Computed values

Formula, System, Method, Remark, Diffusion barrier for 10 Å of travel starting at the global-minimum site [eV]
interstitial Ca in amorphous SiO2, "charge q = +2, average of all cells", r2SCAN meta-GGA, not checked against measurements; a learned potential made the glass, 1.02
interstitial Zn in amorphous CaMgSi2O6, "charge q = +2, average of all cells", r2SCAN meta-GGA, not checked against measurements; a learned potential made the glass, 2.01
interstitial Li in amorphous Si4O5N2, "charge q = 0, average of all cells", r2SCAN meta-GGA, not checked against measurements; a learned potential made the glass; charge or spin leaves the guest in some cells, 1.25
interstitial Al in amorphous Si4O5N2, "charge q = 0, average of all cells", PBEsol on r2SCAN geometries, not checked against measurements; a learned potential made the glass; charge or spin leaves the guest in some cells; a lower path may be missing, 3.24
Cu atom inserted into amorphous SiOCN containing 11% H, "charge q = 0, average of all cells", r2SCAN meta-GGA, not checked against measurements; the glass is a bond-switching model, 1.79
an extra Ru atom in amorphous SiOCN with 11% H, "charge 0, mean over cells", PBEsol on r2SCAN geometries, not checked against measurements; the glass is a bond-switching model; an electronic state is unsure; a lower path may be missing, 2.90
interstitial Mo in amorphous HfSiO4, "charge q = 0, average of all cells", r2SCAN+rVV10 on r2SCAN geometries, not checked against measurements; a learned potential made the glass; charge or spin leaves the guest in some cells; an electronic state is unsure, 2.09
interstitial Al in amorphous Ga2O3, "charge q = +1, average of all cells", PBEsol on r2SCAN geometries, not checked against measurements; a learned potential made the glass; charge or spin leaves the guest in some cells; a lower path may be missing, 3.16